Relaxed structures from a DFT study of interstitial C near the interface of SiO2 on 4H-SiC(1-100)

They can include metastable forms and reference structures, such as a clean host or a free molecule. Learned potentials proposed many of the starting structures, and made any amorphous part.

A periodic cell (C81H4O69Si112, charge -1, net moment 1 μB), relaxed in r2SCAN:
266
Lattice="12.3112 0 0 0 10.0772 0 -0.1149 0.7693 25.09" pbc="T T T"
C 4.639 7.205 0.141
Si 7.656 5.18 0.176
Si 4.564 5.289 0.173
C 7.803 7.085 0.157
C 1.54 7.196 0.22
H 3.069 10.04 0.176
Si 10.785 5.154 0.319
Si 1.515 5.304 0.309
C 10.803 7.049 0.266
C 6.106 4.598 1.049
Si 6.203 7.785 1.031
Si 6.124 2.715 1.126
Si 3.059 2.791 1.126
C 9.191 4.558 1.099
Si 0.01 7.769 1.15
Si 3.098 7.772 1.133
Si 9.293 7.776 1.085
C 6.197 9.67 1.136
C 9.232 9.675 1.137
Si 0.014 2.665 1.154
Si 9.219 2.72 1.2
C 0.021 4.551 1.162
C 3.067 4.686 1.181
C 3.077 9.64 1.199
C 12.269 9.65 1.179
Si 1.53 0.203 2.042
Si 4.628 0.208 2.026
Si 7.699 0.23 2.043
C 1.556 2.098 2.03
C 4.585 2.11 2.005
C 7.665 2.108 2.028
Si 10.753 0.2 2.081
C 10.771 2.097 2.062
C 6.22 7.139 2.838
C 9.338 7.115 2.785
Si 0.001 5.216 2.94
Si 6.159 5.239 2.904
Si 9.214 5.228 2.897
C 0.03 7.114 2.909
C 3.103 7.144 2.917
Si 3.08 5.257 2.952
Si 7.82 7.813 3.611
Si 1.537 2.716 3.821
Si 4.602 2.713 3.808
Si 7.681 2.694 3.807
Si 10.763 2.724 3.83
C 1.535 4.606 3.841
C 4.615 4.609 3.812
C 7.685 4.565 3.778
C 10.755 4.612 3.806
Si 4.653 7.741 3.819
Si 10.801 7.736 3.802
Si 1.552 7.751 3.819
C 1.526 9.642 3.822
C 4.621 9.632 3.808
C 10.765 9.629 3.84
C 7.707 9.686 3.783
Si -0.009 0.195 4.724
Si 3.072 0.182 4.708
Si 6.156 0.155 4.701
Si 9.234 0.201 4.723
C -0.011 2.095 4.713
C 3.065 2.083 4.707
C 6.137 2.056 4.693
C 9.228 2.089 4.708
C 8.232 7.413 5.275
Si 7.527 5.066 5.608
Si 1.501 5.231 5.623
Si 4.585 5.217 5.604
Si 10.722 5.245 5.59
C 1.509 7.122 5.604
C 4.471 7.116 5.613
C 10.864 7.13 5.589
C 7.101 6.734 5.738
Si 6.087 2.63 6.486
Si -0.031 2.728 6.491
Si 3.039 2.7 6.487
Si 9.214 2.705 6.491
C 6.021 4.454 6.53
C 3.031 4.587 6.511
C 9.182 4.585 6.464
C 12.258 4.608 6.498
Si 2.998 7.741 6.507
Si 0.014 7.754 6.501
Si 9.41 7.865 6.497
C -0.015 9.647 6.507
C 3.035 9.626 6.493
C 6.136 9.587 6.493
C 9.276 9.721 6.527
Si 5.939 7.695 6.602
Si 10.783 0.242 7.417
C 4.557 2.023 7.358
C 1.49 2.087 7.375
C 7.661 2.058 7.358
C 10.765 2.121 7.413
Si 4.577 10.227 7.375
Si 7.683 10.243 7.376
Si 1.508 10.275 7.389
Si 6.085 5.203 8.246
Si 9.171 5.246 8.225
C 9.192 7.145 8.238
Si 3.028 5.218 8.297
Si 12.241 5.233 8.282
C 3.019 7.115 8.306
C 12.258 7.128 8.296
C 6.048 7.1 8.362
Si 1.469 2.703 9.143
Si 4.569 2.693 9.096
Si 7.649 2.707 9.117
C 7.637 4.598 9.099
Si 7.638 7.742 9.142
Si 10.737 2.736 9.193
C 1.462 4.59 9.169
C 4.572 4.581 9.202
C 10.698 4.625 9.208
Si 1.484 7.745 9.18
Si 4.557 7.723 9.223
Si 10.71 7.758 9.184
C 1.483 9.634 9.176
C 4.569 9.605 9.156
C 7.666 9.626 9.155
C 10.749 9.649 9.189
C 3.027 2.045 9.939
C 6.095 2.065 9.969
C 9.181 2.083 10.026
Si 3.037 10.228 10.032
Si 6.112 10.257 10.003
C -0.035 2.106 10.128
Si -0.04 10.279 10.102
Si 9.202 10.276 10.051
Si 7.625 5.234 10.843
Si 1.454 5.237 10.933
C 7.659 7.132 10.944
Si 4.613 5.213 11.007
Si 10.69 5.264 11.013
C 1.486 7.129 10.962
C 4.614 7.105 11.002
C 10.687 7.157 10.999
Si 3.009 2.7 11.631
Si 6.048 2.674 11.718
Si 9.188 2.687 11.796
C 2.998 4.585 11.776
C 9.098 4.563 11.778
Si 3.068 7.696 11.826
Si 6.149 7.795 11.846
Si 12.251 7.766 11.827
C 3.047 9.569 11.824
C 6.118 9.671 11.778
C 9.201 9.695 11.848
Si -0.04 2.759 11.942
C 6.186 4.546 11.869
C 12.232 4.654 11.94
Si 9.151 7.817 11.877
C -0.042 9.63 11.903
C 4.495 2.091 12.606
C 7.584 2.114 12.64
C 1.585 2.051 12.672
C 10.708 2.09 12.73
Si 1.542 10.227 12.708
Si 4.572 10.276 12.668
Si 7.629 10.327 12.682
Si 10.738 10.295 12.802
O 8.681 4.944 13.155
O 3.21 6.925 13.287
O 12.204 7.107 13.334
Si 7.139 4.444 13.524
Si 2.943 5.327 13.48
O 6.367 7.491 13.479
O 8.96 7.563 13.517
Si 0.042 5.506 13.623
H 10.633 2.483 13.753
O 7.296 2.833 13.897
O 2.104 2.513 13.977
Si 3.748 2.773 14.138
H 4.613 9.824 14.075
O 1.514 5.224 14.223
O 1.696 9.726 14.245
O 7.596 9.719 14.203
Si 7.642 8.089 14.342
O 3.972 4.402 14.352
O 10.804 9.834 14.382
O 11.339 5.094 14.813
O 6.639 5.116 14.873
O 4.193 2.076 15.504
Si 1.743 9.005 15.682
O 2.776 7.748 15.762
O 7.638 7.804 15.938
Si 11.171 9.41 15.904
O 0.221 8.521 15.986
Si 11.313 4.685 16.374
Si 6.101 5.165 16.388
O 5.076 6.423 16.449
O 11 3.097 16.459
O 9.945 8.66 16.611
O 11.489 0.613 16.824
Si 3.988 7.538 16.829
O 2.265 10.102 16.771
Si 4.184 2.846 16.926
O 5.471 3.795 16.976
O 2.941 3.869 17.091
O 0.43 4.932 17.141
O 10.11 5.459 17.107
O 4.619 9.042 17.09
Si 8.492 8.345 17.243
O 7.407 5.269 17.288
Si 11.685 2.039 17.475
O 0.929 2.424 17.702
Si 3.581 10.158 17.73
Si 1.518 3.931 17.834
O 4.157 1.584 17.95
Si 8.786 5.536 18.032
O 7.767 9.639 17.955
O 3.274 7.102 18.221
O 8.659 7.146 18.36
O 11.036 2.178 18.941
O 8.894 4.364 19.166
O 3.194 9.593 19.201
O 1.8 4.331 19.372
Si 8.04 10.202 19.488
Si 3.36 8.013 19.561
O 9.623 9.804 19.569
O 7.904 1.782 19.777
O 4.848 7.784 20.135
Si 8.566 3.241 20.326
O 11.731 8.164 20.319
Si 11.29 2.17 20.542
O 2.118 7.582 20.467
O 7.048 9.311 20.467
Si 10.698 9.376 20.701
Si 1.216 4.344 20.881
O 0.208 3.088 21.033
O 11.557 10.72 21.021
O 9.909 2.785 21.115
O 0.398 5.742 21.063
Si 0.638 7.348 21.064
Si 6.14 8.065 21.064
O 6.951 6.664 21.216
O 7.775 4.163 21.437
O 2.458 4.152 21.938
O 9.678 8.965 21.873
Si 7.815 5.639 22.15
O 9.266 6.405 22.298
O 5.522 8.337 22.523
O 0.665 7.921 22.555
Si 9.417 7.877 23.008
O 2.974 8.983 23.088
Si 2.771 4.517 23.491
Si 1.449 8.808 23.635
Si 4.507 8.939 23.607
O 4.122 5.428 23.746
O 7.334 5.477 23.697
O 0.806 10.32 23.672
O 5.002 10.506 23.709
O 7.675 0.927 23.838
O 8.047 8.241 23.844
O 10.533 0.881 23.86
O 1.486 5.434 23.895
O 10.732 8.1 23.931
H 10.74 5.471 24.008
Si 6.197 1.138 24.54
Si 12.017 1.052 24.554
Si 9.107 1.232 24.573
O 2.884 3.269 24.563
O 5.974 2.747 24.731
O -0.062 2.671 24.758
O 9.127 2.853 24.782

A periodic cell (C81H4O69Si112, charge -1, net moment 1 μB), relaxed in r2SCAN:
266
Lattice="12.3112 0 0 0 10.0772 0 -0.1149 0.7693 25.09" pbc="T T T"
C 4.581 7.186 0.108
Si 7.621 5.161 0.171
Si 4.527 5.273 0.157
C 7.754 7.067 0.172
C 1.483 7.179 0.232
H 3.027 10.028 0.17
Si 10.752 5.135 0.338
Si 1.475 5.288 0.315
C 10.743 7.026 0.35
C 6.069 4.569 1.022
Si 6.138 7.769 1.003
Si 6.091 2.685 1.101
Si 3.025 2.78 1.125
C 9.156 4.532 1.098
Si 3.054 7.758 1.123
C 6.148 9.646 1.115
C 9.196 9.637 1.148
Si 12.29 2.646 1.163
Si 9.183 2.688 1.194
C 12.298 4.532 1.177
C 3.034 4.674 1.179
Si 9.214 7.746 1.174
Si 12.272 7.754 1.186
C 3.037 9.627 1.193
C 12.229 9.633 1.192
Si 1.495 0.191 2.043
Si 4.594 0.198 2.012
Si 7.655 0.172 2.032
C 7.629 2.035 1.982
C 1.525 2.085 2.034
C 4.553 2.1 1.995
Si 10.71 0.176 2.094
C 10.735 2.075 2.069
C 6.114 7.127 2.763
Si 6.133 5.21 2.864
Si 9.163 5.19 2.908
Si 3.053 5.252 2.948
C 3.05 7.138 2.915
C 9.212 7.103 2.912
C 12.28 7.1 2.949
Si 12.277 5.201 2.955
C 7.649 4.403 3.683
Si 7.651 2.592 3.751
Si 1.513 2.709 3.821
Si 4.58 2.713 3.795
Si 10.731 2.699 3.837
C 1.514 4.598 3.842
C 4.597 4.607 3.803
C 10.721 4.591 3.821
Si 1.512 7.748 3.822
Si 4.621 7.748 3.762
Si 7.634 7.725 3.773
Si 10.721 7.724 3.839
C 1.498 9.638 3.824
C 4.591 9.636 3.796
C 7.656 9.651 3.786
C 10.731 9.611 3.854
Si 3.051 0.187 4.698
Si 6.123 0.179 4.7
Si 9.193 0.159 4.735
Si 12.274 0.184 4.726
C 3.047 2.087 4.703
C 6.108 2.06 4.682
C 9.2 2.052 4.713
C 12.279 2.085 4.716
C 7.559 6.485 5.056
Si 7.665 4.851 5.516
Si 1.513 5.239 5.616
Si 4.63 5.241 5.582
Si 10.716 5.233 5.604
C 1.521 7.131 5.61
C 4.64 7.148 5.581
C 10.731 7.13 5.634
C 7.715 7.69 5.773
Si -0.026 2.727 6.49
Si 3.041 2.728 6.474
Si 6.102 2.651 6.474
Si 9.236 2.658 6.508
C 6.102 4.508 6.492
C 9.232 4.525 6.512
C 3.064 4.617 6.492
C 12.272 4.615 6.499
Si -0.027 7.748 6.507
Si 3.076 7.751 6.479
Si 6.113 7.889 6.545
C -0.021 9.637 6.508
C 3.046 9.64 6.486
C 6.087 9.744 6.525
Si 9.274 7.876 6.598
C 9.27 9.737 6.557
Si 10.791 0.232 7.428
C 1.502 2.094 7.367
C 4.556 2.092 7.356
C 7.668 2.086 7.374
C 10.789 2.106 7.428
Si 1.512 10.273 7.378
Si 4.558 10.301 7.383
Si 7.678 10.285 7.392
Si 6.134 5.225 8.225
Si 3.064 5.234 8.281
Si 9.216 5.231 8.263
Si 12.27 5.237 8.287
C -0.025 7.129 8.304
C 3.07 7.129 8.278
C 6.139 7.123 8.267
C 9.249 7.126 8.324
Si 1.494 2.709 9.137
Si 4.592 2.723 9.095
Si 7.67 2.722 9.129
C 7.663 4.61 9.112
C 4.594 9.624 9.145
Si 10.766 2.732 9.204
C 1.499 4.599 9.16
C 4.615 4.609 9.18
C 10.738 4.619 9.229
Si 4.624 7.737 9.161
Si 7.686 7.749 9.161
Si 1.525 7.755 9.161
Si 10.755 7.755 9.222
C 1.509 9.643 9.17
C 7.686 9.637 9.164
C 10.774 9.648 9.204
C 3.056 2.058 9.935
C 6.114 2.081 9.971
C 9.204 2.091 10.034
Si 3.064 10.237 10.028
Si 6.133 10.271 10.005
C -0.003 2.11 10.132
Si -0.012 10.282 10.104
Si 9.225 10.282 10.059
Si 1.493 5.246 10.926
Si 7.656 5.247 10.855
C 1.529 7.137 10.947
Si 4.655 5.231 10.989
Si 10.729 5.27 11.033
C 4.667 7.123 10.954
C 7.689 7.143 10.959
C 10.731 7.162 11.034
Si 3.041 2.709 11.627
Si 6.075 2.685 11.721
Si 9.217 2.696 11.805
C 3.042 4.596 11.761
C 9.13 4.572 11.79
Si 3.116 7.706 11.796
Si -0.013 7.774 11.837
Si 6.18 7.809 11.845
C 3.078 9.577 11.818
C 6.144 9.684 11.78
Si -0.006 2.766 11.944
C 6.214 4.558 11.871
C -0.034 4.661 11.945
Si 9.185 7.825 11.893
C -0.008 9.637 11.906
C 9.228 9.703 11.856
C 4.524 2.098 12.606
C 7.61 2.124 12.645
C 1.62 2.061 12.67
C 10.741 2.098 12.733
Si 1.574 10.235 12.707
Si 4.599 10.284 12.668
Si 7.655 10.336 12.688
Si 10.768 10.301 12.803
O 8.705 4.951 13.165
O 3.28 6.932 13.254
O -0.035 7.117 13.344
Si 7.16 4.455 13.531
Si 2.997 5.338 13.466
O 6.384 7.502 13.48
O 8.98 7.571 13.531
Si 0.097 5.515 13.628
H 10.668 2.488 13.758
O 7.315 2.843 13.9
O 2.134 2.526 13.974
Si 3.778 2.779 14.138
H 4.633 9.832 14.075
O 1.573 5.239 14.219
O 1.719 9.739 14.245
O 7.614 9.727 14.207
O 4.016 4.407 14.343
Si 7.658 8.097 14.348
O 10.823 9.833 14.379
O 11.386 5.1 14.809
O 6.657 5.125 14.881
O 4.215 2.078 15.504
O 2.794 7.753 15.744
Si 1.758 9.008 15.677
O 7.649 7.809 15.943
Si 11.186 9.41 15.902
O 0.236 8.521 15.979
Si 11.33 4.687 16.369
Si 6.108 5.168 16.395
O 11.017 3.099 16.452
O 5.075 6.419 16.461
O 9.957 8.668 16.612
O 11.51 0.615 16.814
Si 3.986 7.536 16.833
O 2.275 10.101 16.772
Si 4.196 2.843 16.93
O 5.482 3.794 16.98
O 2.949 3.862 17.089
O 0.442 4.934 17.145
O 10.116 5.456 17.088
O 4.623 9.035 17.105
Si 8.505 8.348 17.247
O 7.411 5.278 17.297
Si 11.692 2.039 17.473
O 0.932 2.426 17.715
Si 3.585 10.154 17.738
Si 1.529 3.93 17.837
O 4.166 1.58 17.952
Si 8.799 5.535 18.028
O 7.771 9.637 17.958
O 3.24 7.107 18.212
O 8.682 7.146 18.359
O 11.023 2.157 18.931
O 8.908 4.359 19.157
O 3.187 9.592 19.208
O 1.812 4.334 19.373
Si 8.022 10.201 19.495
Si 3.338 8.008 19.56
O 9.6 9.795 19.6
O 7.89 1.783 19.773
O 4.833 7.763 20.112
Si 8.561 3.241 20.319
O 11.71 8.157 20.315
Si 11.278 2.157 20.533
O 2.097 7.587 20.477
O 7.019 9.312 20.465
Si 10.683 9.367 20.722
Si 1.203 4.338 20.872
O 0.196 3.08 21.009
O 0.381 5.734 21.049
O 11.548 10.712 21.025
O 9.9 2.775 21.108
Si 0.613 7.34 21.064
Si 6.115 8.057 21.054
O 6.944 6.668 21.213
O 7.774 4.171 21.423
O 2.429 4.138 21.94
O 9.685 8.958 21.913
Si 7.804 5.642 22.149
O 9.251 6.412 22.32
O 5.47 8.32 22.502
O 0.603 7.902 22.562
Si 9.387 7.878 23.048
O 2.914 8.967 23.078
Si 2.732 4.5 23.492
Si 1.394 8.789 23.642
Si 4.451 8.921 23.585
O 4.084 5.406 23.735
O 7.31 5.463 23.689
O 0.762 10.304 23.68
O 4.959 10.484 23.688
O 7.64 0.903 23.836
O 10.496 0.858 23.866
O 1.448 5.419 23.9
O 8.004 8.228 23.864
H 10.724 5.488 24.017
O 10.665 8.113 24.019
Si 6.154 1.114 24.523
Si 11.975 1.032 24.566
Si 9.069 1.197 24.58
O 2.842 3.253 24.564
O 5.923 2.723 24.704
O -0.098 2.651 24.768
O 9.106 2.821 24.778

A periodic cell (C81H4O69Si112), relaxed in r2SCAN:
266
Lattice="12.3112 0 0 0 10.0772 0 -0.1149 0.7693 25.09" pbc="T T T"
Si 4.517 5.284 0.14
C 7.745 7.083 0.145
C 4.556 7.202 0.068
Si 7.615 5.172 0.161
C 1.469 7.191 0.214
H 3.016 10.044 0.161
Si 10.743 5.147 0.337
Si 1.469 5.298 0.298
C 10.735 7.039 0.345
Si 6.112 7.786 0.931
C 6.065 4.585 1.023
Si 6.084 2.707 1.108
Si 3.017 2.79 1.115
C 9.146 4.552 1.111
Si 3.037 7.77 1.096
Si 9.204 7.766 1.149
C 6.147 9.669 1.113
Si 9.176 2.709 1.209
Si 12.285 2.659 1.156
C 12.294 4.544 1.168
C 3.027 4.686 1.168
Si 12.266 7.767 1.174
C 3.028 9.639 1.183
C 12.221 9.646 1.185
C 9.182 9.662 1.155
Si 1.487 0.202 2.035
Si 4.583 0.213 1.998
Si 7.649 0.216 2.041
C 1.519 2.095 2.029
C 4.545 2.111 1.992
C 7.62 2.094 2.036
Si 10.71 0.193 2.088
C 10.731 2.089 2.069
C 6.068 7.134 2.673
Si 6.116 5.23 2.852
Si 9.168 5.206 2.909
Si 12.276 5.207 2.945
Si 3.041 5.257 2.934
C 3.03 7.145 2.894
C 9.187 7.113 2.911
C 12.263 7.109 2.94
Si 7.565 7.81 3.541
Si 4.587 7.756 3.736
Si 1.508 2.714 3.815
Si 4.572 2.718 3.79
Si 7.653 2.691 3.809
Si 10.733 2.709 3.835
C 1.509 4.604 3.837
C 4.589 4.614 3.793
C 7.654 4.559 3.78
C 10.724 4.602 3.814
Si 10.719 7.738 3.841
Si 1.497 7.753 3.815
C 1.492 9.642 3.818
C 4.587 9.643 3.787
C 10.729 9.622 3.85
C 7.657 9.654 3.804
Si 3.044 0.19 4.693
Si 6.116 0.184 4.691
Si 9.202 0.172 4.73
Si 12.275 0.191 4.725
C 3.044 2.088 4.698
C 6.109 2.074 4.689
C 9.197 2.065 4.716
C 12.277 2.09 4.715
C 7.189 6.913 5.047
Si 1.505 5.228 5.617
Si 4.591 5.224 5.576
Si 7.582 5.16 5.625
Si 10.728 5.218 5.605
C 1.506 7.124 5.604
C 4.556 7.127 5.56
C 10.755 7.12 5.629
C 7.881 6.93 6.221
Si -0.03 2.718 6.494
Si 3.045 2.708 6.475
Si 6.114 2.682 6.469
Si 9.222 2.691 6.496
C 6.073 4.549 6.496
C 3.051 4.6 6.496
C 9.22 4.56 6.482
C 12.272 4.606 6.506
Si -0.014 7.747 6.517
Si 6.023 7.749 6.544
Si 3.034 7.752 6.487
C -0.022 9.636 6.507
C 3.047 9.637 6.48
C 6.147 9.613 6.475
C 9.242 9.668 6.53
Si 9.372 7.818 6.688
C 4.585 2.063 7.339
C 1.502 2.088 7.369
C 7.666 2.073 7.362
C 10.768 2.096 7.419
Si 1.514 10.273 7.386
Si 4.588 10.256 7.365
Si 7.684 10.262 7.389
Si 10.781 10.293 7.426
Si 6.132 5.219 8.243
Si -0.038 5.231 8.297
Si 3.064 5.225 8.288
Si 9.226 5.24 8.266
C -0.015 7.127 8.312
C 3.073 7.124 8.278
C 6.137 7.117 8.295
C 9.304 7.137 8.412
Si 1.499 2.706 9.143
Si 4.602 2.706 9.093
Si 7.676 2.713 9.13
C 7.671 4.605 9.105
C 4.605 9.621 9.137
Si 10.768 2.725 9.207
C 1.503 4.595 9.165
C 4.615 4.596 9.183
C 10.743 4.611 9.232
Si 1.532 7.75 9.174
Si 4.615 7.74 9.182
Si 7.706 7.751 9.191
C 1.516 9.638 9.17
C 7.694 9.634 9.162
C 10.783 9.65 9.208
Si 10.793 7.76 9.28
C 3.063 2.053 9.931
C 6.122 2.075 9.971
C 9.208 2.086 10.037
Si 3.071 10.235 10.027
Si 6.142 10.268 10.011
C 0.003 2.109 10.132
Si -0.001 10.285 10.112
Si 9.234 10.28 10.069
Si 1.5 5.241 10.936
Si 7.663 5.238 10.859
Si 4.659 5.22 10.998
Si 10.739 5.264 11.046
C 1.538 7.133 10.953
C 4.673 7.115 10.959
C 7.695 7.136 10.971
C 10.752 7.157 11.072
Si 3.05 2.704 11.63
Si 6.082 2.679 11.726
Si 9.224 2.691 11.81
C 3.048 4.59 11.766
C 9.137 4.567 11.792
Si 3.122 7.7 11.805
C 3.088 9.573 11.814
C 6.152 9.678 11.779
C 6.221 4.552 11.871
Si 0.006 7.772 11.863
Si 6.186 7.804 11.855
Si 9.195 7.82 11.913
C 0.001 9.636 11.908
C 9.235 9.698 11.86
Si 0.003 2.764 11.952
C -0.024 4.657 11.954
C 4.532 2.091 12.604
C 7.618 2.12 12.647
C 1.629 2.056 12.67
C 10.749 2.095 12.735
Si 1.584 10.233 12.71
Si 4.606 10.28 12.67
Si 7.661 10.332 12.694
Si 10.777 10.299 12.811
O 8.709 4.949 13.164
O 3.288 6.923 13.257
O 0.002 7.117 13.366
Si 7.166 4.451 13.539
Si 3.007 5.329 13.476
O 6.384 7.498 13.485
O 8.98 7.567 13.543
Si 0.111 5.51 13.643
H 10.675 2.485 13.76
O 7.32 2.838 13.9
O 2.145 2.521 13.972
Si 3.789 2.771 14.142
H 4.641 9.823 14.075
O 1.586 5.223 14.23
O 1.73 9.73 14.242
O 7.614 9.723 14.21
O 4.033 4.399 14.34
Si 7.656 8.093 14.361
O 10.829 9.828 14.38
O 11.387 5.098 14.809
O 6.667 5.123 14.886
O 4.227 2.068 15.504
O 2.796 7.748 15.742
Si 1.762 9.004 15.681
Si 11.188 9.406 15.908
O 7.643 7.806 15.951
O 0.239 8.522 15.981
O 11.016 3.097 16.448
Si 11.33 4.686 16.372
Si 6.112 5.165 16.4
O 5.075 6.412 16.457
O 9.955 8.66 16.606
O 11.502 0.612 16.82
Si 3.988 7.529 16.832
O 2.281 10.1 16.77
Si 4.203 2.836 16.932
O 5.488 3.788 16.979
O 2.953 3.852 17.081
O 0.446 4.931 17.139
O 10.117 5.457 17.089
O 4.625 9.028 17.105
O 7.412 5.279 17.305
Si 8.506 8.347 17.251
Si 11.69 2.039 17.471
O 0.931 2.421 17.709
Si 3.59 10.15 17.738
Si 1.532 3.924 17.828
O 4.173 1.574 17.954
Si 8.802 5.538 18.031
O 7.772 9.641 17.952
O 3.238 7.1 18.209
O 8.684 7.148 18.365
O 11.021 2.167 18.929
O 8.913 4.365 19.164
O 3.188 9.586 19.207
O 1.815 4.329 19.365
Si 8.026 10.208 19.485
Si 3.342 8.002 19.554
O 9.604 9.802 19.59
O 7.893 1.788 19.769
O 4.84 7.757 20.102
Si 8.565 3.243 20.317
O 11.718 8.161 20.291
Si 11.279 2.161 20.529
O 2.108 7.583 20.483
O 7.027 9.317 20.459
Si 10.693 9.371 20.702
Si 1.202 4.338 20.859
O 0.196 3.083 21.011
O 0.382 5.734 21.04
Si 0.614 7.34 21.045
Si 6.118 8.066 21.039
O 11.554 10.714 21.018
O 9.9 2.773 21.113
O 6.944 6.679 21.225
O 7.775 4.171 21.426
O 2.429 4.139 21.93
O 9.702 8.957 21.9
Si 7.806 5.642 22.142
O 9.255 6.409 22.322
O 0.587 7.906 22.547
O 5.464 8.354 22.484
Si 9.394 7.88 23.029
O 2.892 9 23.052
Si 2.729 4.501 23.477
Si 4.429 8.947 23.549
Si 1.374 8.803 23.616
O 4.085 5.403 23.73
O 7.312 5.466 23.689
O 0.743 10.316 23.67
O 4.942 10.508 23.693
O 7.629 0.914 23.834
O 8.011 8.239 23.848
O 10.479 0.877 23.869
O 1.448 5.424 23.889
H 10.697 5.493 24.019
O 10.662 8.125 24.018
Si 6.144 1.137 24.514
Si 11.963 1.047 24.555
Si 9.055 1.218 24.576
O 2.837 3.258 24.559
O 5.935 2.746 24.713
O -0.11 2.665 24.764
O 9.075 2.838 24.796
